{"formula": "W₂FeMnSi₄", "sg": "Pmc2₁", "case": "m/n superlattice, m = 2, n = 2", "xc": "DFT-PBEsol", "E_f [eV/atom]": -0.12}
{"formula": "Hf₂S₂TeSe", "sg": "P3m1", "case": "m/n superlattice, m = 2, n = 2", "xc": "PBE+D3(BJ)", "theoretical density [g/cc]": 7.264, "mean nearest-neighbour distance [Å]": 2.613, "lattice constant a [Å]": 3.687, "c-axis length [Å]": 24.38, "mean bond length at the Se site for 3-fold coordination [Å]": 2.674, "mean bond length at the Te site for 3-fold coordination [Å]": 2.878}
{"formula": "NbS₂", "case": "ultrathin sheet", "xc": "r2SCAN+rVV10", "workfunction [eV]": 6.23}
{"formula": "Hg₂Cd₂K₃CsSb₄", "sg": "Pm", "case": "m/n superlattice, m = 1, n = 1", "xc": "DFT-PBE", "theoretical density [g/cc]": 4.980, "mean nearest-neighbour distance [Å]": 3.167, "lattice constant a [Å]": 8.516, "cell parameter along the b axis [Å]": 4.886, "c-axis length [Å]": 10.92, "angle β between the conventional lattice vectors a and c [deg]": 90.27}
{"formula": "ScYN₂", "sg": "R3̄m", "xc": "DFT-PBE", "electronic density of states near the Fermi level (within about 0.4 eV) [states/eV per atom]": 0.040}
{"formula": "MoFe", "sg": "P4/mmm", "case": "m/n superlattice, m = 3, n = 3", "xc": "DFT-PBE", "magnetic moment [Bohr magnetons per atom]": 1.03}
{"formula": "Cs2Na2TeS", "sg": "P4mm", "case": "1 + 1 superlattice", "xc": "PBE+D3(BJ)", "K0 [GPa]": 19}
{"formula": "MoZr₂", "sg": "Fmmm", "xc": "SevenNet-0 (machine-learned potential)", "E_f [eV/atom]": 0.08}
{"formula": "B₂CTe", "case": "ultrathin sheet, two monolayers stacked with a 180° twist, boron above tellurium", "xc": "rev-vdW-DF2", "electronic density of states near the Fermi level (within about 0.2 eV) [states/eV per atom]": 0.251, "interlayer binding energy of the bilayer [J m-2]": 0.597}
{"formula": "ScSbSeTe₂", "case": "ultrathin sheet, parallel-stacked bilayer, Te on top of Te", "xc": "DFT (LDA)", "remark": "doubtful", "workfunction [eV]": 5.86}
{"formula": "SnMg₂SiO₆", "sg": "R3", "xc": "DFT-PBEsol", "E_f [eV/atom]": -2.46}
{"formula": "MgCdHg2Te4", "sg": "Pm", "case": "1 + 1 superlattice", "xc": "DFT (r2SCAN)", "remark": "doubtful: it includes the strain energy of another functional's geometry", "E_f [eV/atom]": -0.49}